According to HSEsol, Nb3Se4 (P63/m) has a mean density of states in a window of roughly ±0.4 eV centred on E_F of 0.300 states/eV per atom. According to hybrid DFT (HSE06), an Au2CuPd2(110) slab (C2/m) (10.6 Å thick film) (remark: doubtful: it includes the strain energy of another functional's geometry) has an E_surf of 1.38 J m-2. At the HSE12s level, Ti3PtSe6 (R-3) (remark: doubtful: the average over energy may be far from the value at the Fermi level itself, and can even change the other way) shows a mean density of states in a window of roughly ±0.4 eV centred on E_F of 0.334 states/eV per atom. At the DFT (r2SCAN) level, a FeIr2(11-20) slab (P-3m1) (4.0 Å thick film) shows a mean nearest-neighbour distance of 2.507 Å, a slab thickness between the outermost nuclei of 2.508 Å and a minimum distance between any two atoms of 2.412 Å. According to vdW-DF3-opt1, AlSc4Zn3 (R-3m) has a mean density of states in a window of roughly ±0.4 eV centred on E_F of 0.773 states/eV per atom. According to vdW-DF-cx, neutral oxygen at an interstitial site in Al6MoZr (P4/mmm) (32-site supercell) has a mean density of states in a window of roughly ±0.4 eV centred on E_F of 0.389 states/eV per atom. According to OFR2, a substitutional copper impurity at the cadmium site (site 4 of 4) in Cd2HgS3 (Cm) (on 1 of 12 sublattice sites) (remark: doubtful) has a total spin moment per cell of 0.311 μB and a maximum spin magnetic moment on a single atom of 0.114 μB. According to r2SCAN+rVV10, a neutral vacancy on the oxygen sublattice (next to 3 Cr and 2 Mg) in CaTi2O4-type Cr2MgO4 (42-site supercell) (remark: not the ground state) has a total spin moment per cell of 36 μB and a maximum spin magnetic moment on a single atom of 2.564 μB. According to DFT (PBEsol), Au substituting for In in TiAl3-type Pd3In (I4/mmm) (1 in 8) (remark: doubtful) has a ΔE_sub of 1.63 eV. At the r2SCAN+rVV10 level, the (001) surface of RhSbS (P213) (12.0 Å film) (remark: doubtful: it includes the strain energy of another functional's geometry) shows an E_surf of 1.31 J m-2. According to DFT (PBEsol), S substituting for Cl in a sheet of WO2Cl2 (12.5% S) (remark: doubtful) has an E_vac − E_CBM of 6.65 eV. According to hybrid DFT (HSE06), a (10-10)-oriented film of InMgNi2 (thickness: approx. 11 Å, indexing: ordered cell, substitution: Tl for outermost In) has a theoretical band gap of 0.00 eV. According to DFT (PBEsol), Co2Ni3As2 (Ibam) has a min. optical phonon freq. at Γ (imag. as negative) of 10.43 1/cm. At the hybrid DFT (HSE06) level, a Ca8In2Pt(001) slab (C2/m) (13.5 Å thick film) shows an electron work function of 2.93 eV. At the DFT (r2SCAN) level, Fe substituting for Co in Mg2RuCoSb2 (C2/c) (1 in 4) shows a ΔE_sub of 0.34 eV. According to hybrid DFT (HSE06), In substituting for Hf in HfTiTe4 (Imma) (1 in 4) has a ΔE_sub of 2.51 eV.